Computed values

crystal	system	method	remark	result
rhombohedral perovskite GaLaO3	migration of the La vacancy, ion charge: 3, path: the easiest	r2SCAN on a learned potential's paths	-	migration barrier Em 3.57 eV
SiGe	La migration by the interstitial mechanism, ordered zinc-blende, charge +3	r2SCAN	In r2SCAN, at the highest saddle, a mostly empty level lies below the host's valence edge, so the defect may not quite hold this charge there; At the highest saddle the closed shell isn't the lowest electronic state	migration energy Em for 3D transport 1.17 eV
wurtzite GaN	migration of the O interstitial, q=0	r2SCAN	this method missed its lab check	E_mig (within the (0 0 1) plane) 1.80 eV
MgO	K migration by the interstitial mechanism, rock-salt, charge +1	RPA+ on HSE06's orbitals	The lowest form's or the saddle's largest moves, in the smaller cell and then in HSE06, add up to over 0.8 Å, so HSE06's value is less sure; this method missed its lab check	migration energy Em for 3D transport 1.38 eV